First-principles data

HSE06 on r²SCAN+rVV10 geometries predicts that a freestanding HfO2 membrane with (010) faces and 6 cation layers, derived from the monoclinic P21/c polymorph (1 HCl(ads) per side per cell, cell area 26 Å²) (remark: not checked against measurements) has a surface energy (mean of both faces, relative to the crystal and free HCl at 0 K) of 0.81 J/m2, an energy relative to the bulk monoclinic (P21/c) phase and free HCl at 0 K of 221.3 meV per cation and an energy change from the bare film (per HCl taken up, negative if favorable) of -1.026 eV.
r²SCAN+rVV10 gives a free-standing (100) film of 8 cation layers cut from tetragonal (P42/nmc) ZrO2 (indexed on a 3.6 × 3.6 × 5.2 Å cell, with 4 H2O taken up on each face per 37 Å² cell) (remark: this method missed its lab check) a surface energy (mean of both faces, relative to the crystal and free H2O at 0 K) of -0.48 J/m2.
one-shot HSE06 on r²SCAN+rVV10 orbitals and geometries predicts that a freestanding Hf0.5Zr0.5O2 membrane with (101) faces and 3 cation layers, derived from the tetragonal P42/nmc polymorph (indices defined for lattice constants 3.6, 3.6, 5.2 Å, hafnium and zirconium occupying alternate planes, nothing adsorbed) (remark: not checked against measurements; it may have no barrier to the lower form; only metastable) has a surface energy (mean of both faces) of 1.17 J/m2 and an energy relative to the bulk monoclinic (P21/c) phase of 674.5 meV per cation.
r²SCAN+rVV10 gives a freestanding (110)-oriented rutile TiO2 (P42/mnm) film 4 cation layers thick (1 adsorbed H2O per face in a 2×1 cell (38 Å²)) (remark: this method missed its lab check) a surface energy (mean of both faces, relative to the crystal and free H2O at 0 K) of 0.41 J/m2 and an energy change from the bare film (per H2O taken up, negative if favorable) of -1.009 eV.
r²SCAN+rVV10//rev-vdW-DF2 predicts that the (10-12) surface of VSi2 [P6222] (outer planes as cut: Si/Si2/Si/Si at depths of 0.0/0.4/0.9/1.2 Å) (remark: not checked against measurements) has a surface energy (at mid-range chemical potentials) of 2.48 J/m2.
r²SCAN+rVV10//rev-vdW-DF2 predicts that an AlIr(1 1 1) slab [Pm-3m] (outer planes as cut: Ir/Al/Ir/Al at depths of 0.0/0.9/1.7/2.6 Å) (remark: not checked against measurements) has a surface energy (at mid-range chemical potentials) of 3.38 J/m2.